r2SCAN meta-GGA run on yttrium indium oxide (Y₂In₄O₉) (P3̄c1) finished: mass per unit volume = 6.49 g cm⁻³, cohesive energy = 5.37 eV/atom
r2SCAN meta-GGA run on In2TeS (R-3m) finished: minimum plasma frequency over polarization directions = 5.85 eV, flat-surface solar absorptance = 42 %, −Re(ε)/Im(ε) at a wavelength of 633 nm = 0.00, reflectivity at 633 nm = 21 %
a calculation of effective masses (r²SCAN on HSE06's structure, without spin-orbit coupling) run on chernovite (yttrium orthoarsenate) finished: smallest principal effective mass of holes = 2.62 mₑ, effective hole mass mh* along the direction of largest mass = 6.51 mₑ, energy separation between the highest and second-highest valence bands at the VBM k-point = 0.36 eV, minimum energy separation to the next conduction band for states near the CBM = 1.86 eV, smallest separation ΔE_min to the next band for near-edge hole states = 0.02 eV
HSE06 hybrid DFT run on In2Te2S (Cc) finished: theoretical band gap = 1.97 eV
DFT (PBEsol) run on yttrium nickel silicide (YNiSi) (P6̄m2) finished: ΔEf = -0.83 eV/atom
r²SCAN+rVV10 run on lanthanum bismuth tantalum oxide (LaBiTa₂O₈) (C2) finished: mass per unit volume = 8.68 g cm⁻³, decomposition energy (negative if stable) = 19 meV/atom, cohesive energy = 6.86 eV/atom
PBEsol, for the best-conducting or the mean polarisation run on Ac2AsTe (P63/mmc), wavelength: 633, thickness: 200 finished: energy of the first plasmon for the polarisation of highest conductivity or averaged over polarisations = 10.87 eV
r²SCAN+rVV10 run on platinum indium iodide (PtIn₂I₆) (Fm3̄m) finished: mass per unit volume = 6.03 g cm⁻³, decomposition energy (negative if stable) = 235 meV/atom, cohesive energy = 2.55 eV/atom